DFT results

Q: What does an optimally tuned hybrid (PBE-based) give for H8Si9C4O15F6 [P1, #1]?
A: The computed difference between the minimum direct gap and the fundamental gap with the optimally tuned hybrid functional is 0.00 eV, the tuned short-range Fock exchange fraction α is 43.2 % and the mean-square spread of the Wannier orbital chosen for optimal tuning is 1.92 Å².

Task: estimate the an optimally tuned hybrid (PBE-based, with a spin-orbit correction) result for Ta9O21(AsO4) [I-4].
Answer: computed difference between the minimum direct gap and the fundamental gap with the optimally tuned hybrid functional 0.03 eV

Task: estimate the an optimally tuned hybrid (PBE-based, with a spin-orbit correction) result for MoTe2O7 [P21/c, #14].
Answer: computed difference between the minimum direct gap and the fundamental gap with the optimally tuned hybrid functional 0.06 eV

Q: What does an optimally tuned hybrid (PBE-based, with a spin-orbit correction) give for Cs2AgYCl6 [Fm-3m]?
A: The computed difference between the minimum direct gap and the fundamental gap with the optimally tuned hybrid functional is 0.33 eV.

Q: What does an optimally tuned hybrid (PBE-based, with a spin-orbit correction) give for GaV3O9 [C2/c, #15]?
A: The computed difference between the minimum direct gap and the fundamental gap with the optimally tuned hybrid functional is 0.04 eV.

Task: estimate the an optimally tuned hybrid (PBE-based, with a spin-orbit correction) result for NaCdP [Pnma, #62].
Answer: computed difference between the minimum direct gap and the fundamental gap with the optimally tuned hybrid functional 0.00 eV

Q: What does an optimally tuned hybrid (PBE-based) give for cubic AlF3?
A: The computed difference between the minimum direct gap and the fundamental gap with the optimally tuned hybrid functional is 0.80 eV, the tuned short-range Fock exchange fraction α is 49.1 % and the mean-square spread of the Wannier orbital chosen for optimal tuning is 0.53 Å².

Q: What does an optimally tuned hybrid (PBE-based, with a spin-orbit correction) give for InGeSiAs [I212121]?
A: The computed difference between the minimum direct gap and the fundamental gap with the optimally tuned hybrid functional is 0.00 eV.

Q: What does an optimally tuned hybrid (PBE-based, with a spin-orbit correction) give for Hf3SiO8 [I-42m, #121]?
A: The computed difference between the minimum direct gap and the fundamental gap with the optimally tuned hybrid functional is 0.23 eV.

Task: estimate the an optimally tuned hybrid (PBE-based, with a spin-orbit correction) result for Ag2MgSn2Cl8 [Pnn2, #34].
Answer: computed difference between the minimum direct gap and the fundamental gap with the optimally tuned hybrid functional 0.04 eV

Task: estimate the an optimally tuned hybrid (PBE-based) result for LiAlC [F-43m, #216].
Answer: computed difference between the minimum direct gap and the fundamental gap with the optimally tuned hybrid functional 2.84 eV, tuned short-range Fock exchange fraction α 22.3 % and mean-square spread of the Wannier orbital chosen for optimal tuning 2.20 Å²

Task: estimate the an optimally tuned hybrid (PBE-based, with a spin-orbit correction) result for alpha-GeSe [Pnma].
Answer: computed difference between the minimum direct gap and the fundamental gap with the optimally tuned hybrid functional 0.00 eV

Task: estimate the an optimally tuned hybrid (PBE-based, with a spin-orbit correction) result for Li2ZnGeS4 [Pc, #7].
Answer: computed difference between the minimum direct gap and the fundamental gap with the optimally tuned hybrid functional 0.12 eV

Q: What does an optimally tuned hybrid (PBE-based, with a spin-orbit correction) give for spinel CdSc2Se4?
A: The computed difference between the minimum direct gap and the fundamental gap with the optimally tuned hybrid functional is 0.00 eV.

Task: estimate the an optimally tuned hybrid (PBE-based, with a spin-orbit correction) result for Lu2Be2SiO7 [P-421m, #113].
Answer: computed difference between the minimum direct gap and the fundamental gap with the optimally tuned hybrid functional 0.00 eV

Q: What does an optimally tuned hybrid (PBE-based, with a spin-orbit correction) give for ordered Sn0.25Ge0.75O2 [P-421m, #113]?
A: The computed difference between the minimum direct gap and the fundamental gap with the optimally tuned hybrid functional is 0.00 eV.

Task: estimate the an optimally tuned hybrid (PBE-based, with a spin-orbit correction) result for Rb2O2 [Immm, #71].
Answer: computed difference between the minimum direct gap and the fundamental gap with the optimally tuned hybrid functional 0.08 eV

Q: What does an optimally tuned hybrid (PBE-based, with a spin-orbit correction) give for ordered Ga0.8Al0.2N [I-4m2, #119]?
A: The computed difference between the minimum direct gap and the fundamental gap with the optimally tuned hybrid functional is 0.00 eV.

Task: estimate the an optimally tuned hybrid (PBE-based, with a spin-orbit correction) result for LiTeO3 [R3, #146].
Answer: computed difference between the minimum direct gap and the fundamental gap with the optimally tuned hybrid functional 0.65 eV

Q: What does an optimally tuned hybrid (PBE-based, with a spin-orbit correction) give for cubic K2Sn2O3?
A: The computed difference between the minimum direct gap and the fundamental gap with the optimally tuned hybrid functional is 0.02 eV.

Q: What does an optimally tuned hybrid (PBE-based, with a spin-orbit correction) give for Lu2HfO4Se [R-3m, #166]?
A: The computed difference between the minimum direct gap and the fundamental gap with the optimally tuned hybrid functional is 0.00 eV.

Q: What does an optimally tuned hybrid (PBE-based, with a spin-orbit correction) give for CsRaBiTeO6 [P42/mmc]?
A: The computed difference between the minimum direct gap and the fundamental gap with the optimally tuned hybrid functional is 0.78 eV.

Task: estimate the an optimally tuned hybrid (PBE-based, with a spin-orbit correction) result for RbTaTeO6 [Imma, #74].
Answer: computed difference between the minimum direct gap and the fundamental gap with the optimally tuned hybrid functional 0.45 eV

Task: estimate the an optimally tuned hybrid (PBE-based, with a spin-orbit correction) result for Cu2GaAlO4 [P-3m1, #164].
Answer: computed difference between the minimum direct gap and the fundamental gap with the optimally tuned hybrid functional 1.01 eV